DFT results

* cubic Ni2 Sn1 Zn3 [Fd3̄m]: r2SCAN+rVV10 shear modulus 22 GPa, Young's modulus E 63 GPa
* orthorhombic Si3 Zr2 [Pmmn]: DFT-PBEsol shear modulus 99 GPa, Young's modulus E 241 GPa